Simulation summary

Pa2Pb3Se8 (space group #12), Pa–Pb exchange defect, charge: 0
functional: r2SCAN+rVV10
energy to exchange two nearby atoms: 0.04 eV

GeAsSe (space group C2/m), Se vacancy, in the growth that favours it most
functional: r2SCAN+rVV10 with HSE06 band edges
formation energy with Fermi level in mid gap: 1.04 eV

ZrZnBi2O6 (space group #146)
functional: r2SCAN with HSE06 band edges
p type limit above valence band: 1.85 eV
n type limit below conduction band: 1.86 eV

RbCdCl3 (space group Pnma), Li on Cd's site
functional: r2SCAN+rVV10 with HSE06 band edges
emission width at 300 K (electron capture at charge 0): 0.75 eV

ZrRhNaO4 (space group #74), Zr interstitial (Zr_i)
functional: r2SCAN with HSE06 band edges
remark: further charges may be stable
transition level above valence band (+4/+3): 1.45 eV
transition level below conduction band (+4/+3): 1.63 eV
transition level above valence band (+3/+2): 1.62 eV
transition level below conduction band (+3/+2): 1.46 eV

orthorhombic YF3, F-site S (S_F), site 4c at 0.48 0.25 0.91, in the growth that favours it most
functional: r2SCAN with HSE06 band edges
remark: further charges may be stable
formation energy with Fermi level in mid gap: 2.79 eV

Cr2B(100) surface (space group #140), top layer Cr, then Cr
functional: r2SCAN
work function: 4.28 eV
measured: Cr2B (phase not stated): work function 2.58 eV (298 K)

Pt3Mg2O8 (space group #12), O-site Cl (Cl_O), site 4i at 0.4 0 0.63, in equilibrium with the phases into which the crystal would decompose
functional: r2SCAN with HSE06 band edges
remark: further charges may be stable
formation energy with Fermi level in mid gap: 2.85 eV

CuAu3 (space group Pm-3m), (100) surface, ending in half a plane of Au over CuAu
functional: r2SCAN
surface energy: 1.21 J/m²

Cu2Lu(001) surface (space group #74), top layer Lu, then 2 Cu
functional: r2SCAN
tensile surface stress averaged over directions: 1.3 N/m

Ir3Sr2O8 (space group #12), neutral O vacancy defect (Vac_O), site 4i at 0.4 0 0.54, O-rich
functional: r2SCAN
defect formation energy: 3.11 eV

Ga5Pd(110) surface (space group #140), top layer a half-occupied layer of Ga, then Ga
functional: r2SCAN
tensile surface stress averaged over directions: 1.6 N/m

TlCs4SbCl12(101) surface (space group #141), top layer Cl (out of SbCl3), then a half-occupied layer of Cl, 2 Cs, TlCl3 (out of TlCl4) and Cs2Cl2, from the bulk band edges
functional: r2SCAN+rVV10
electron affinity: 5.63 eV

Pd5ZnP (space group P4/mmm), (100) surface, ending in half a plane of Pd2Zn over Pd3P
functional: r2SCAN
tensile surface stress averaged over directions: 1.3 N/m

CdAg2GeTeSe3 (space group #8), Ag-site Sr (Sr_Ag)
functional: HSE06
transition level above valence band (+1/0): 0.69 eV
transition level below conduction band (+1/0): 0.01 eV

Bi2Ir(010) surface (space group #14), top layer Bi, then Ir
functional: r2SCAN+rVV10
tensile surface stress averaged over directions: 0.5 N/m

La3Pt4Ga4 (space group Immm), (001) surface, ending in La over 2 Ga and, on the other side, ending in LaPt2 over La
functional: r2SCAN
mean surface energy: 1.18 J/m²
mean tensile surface stress averaged over directions: 1.1 N/m

Cs2KMn3F12 (space group C2/c), (111) surface, ending in F (out of CsF2) over F (out of CsF2) and 2 F, from the bulk band edges
functional: r2SCAN+U
electron affinity: 4.60 eV

V4SiC2 (space group #63)
functional: r2SCAN
computed band gap: 0.00 eV

CrNb2B2(100) surface (space group #127), top layer a half-occupied layer of Cr, then B
functional: r2SCAN
outer atoms move out from slab middle (Cr): 0.20 Å

anatase TiO2 (space group #141), Ti interstitial (Ti_i), in the growth that favours it most
functional: r2SCAN with HSE06 band edges
remark: further charges may be stable
formation energy with Fermi level at valence band top (charge +4): -12.76 eV
formation energy with Fermi level at valence band top (charge +3): -9.48 eV

Sn5Ir6B2 (space group #189), B–Ir exchange defect, charge: 0
functional: r2SCAN
energy to exchange two nearby atoms: 2.86 eV

Ca3As4 (space group Fdd2), (101) surface, ending in As over As and Ca, from the bulk band edges
functional: HSE06
electron affinity: 3.42 eV

Mg3BN3 (space group #123), N-site C (C_N), site 2g at 0 0 0.33, in the growth that favours it most
functional: r2SCAN with HSE06 band edges
remark: further charges may be stable
formation energy with Fermi level at valence band top (charge -1): 1.17 eV

A15 AuNb3(211) surface, top layer Nb, then NbAu
functional: r2SCAN
surface energy: 2.25 J/m²

hexagonal La2O3 (space group #164), Y–Zr complex (Y_La–Zr_La)
functional: HSE06
transition level above valence band (+1/-1): 4.76 eV
transition level below conduction band (+1/-1): 0.55 eV

VAlInF6(11-20) surface (space group #149), top layer F, then F
functional: r2SCAN+U
moment within spheres of topmost atoms (V): 2.15 μB

CaSc2S4 (space group Pnma), (001) surface, ending in S over CaS, from the bulk band edges
functional: HSE06
electron affinity: 4.04 eV

PbLi8O6(0001) surface (space group #148), top layer 3 Li, then 3 O, from the bulk band edges
functional: r2SCAN
electron affinity: 1.23 eV

Sr2GeSe4 (space group Ama2), neutral Ge vacancy, Ge-rich
functional: r2SCAN+rVV10
remark: ends as Se on Ge's site beside a vacancy of Se
change of net moment: 0.0 μB

Zn4SeS3 (space group #160), Zn vacancy defect (Vac_Zn), site 3a at 0 0 0, in the growth that favours it most
functional: r2SCAN with HSE06 band edges
formation energy with Fermi level in mid gap: 0.88 eV

Ba3In2O5F2 (space group I4/mmm), (105) surface, ending in half a plane of BaIn2O2 over Ba
functional: r2SCAN
surface energy: 0.82 J/m²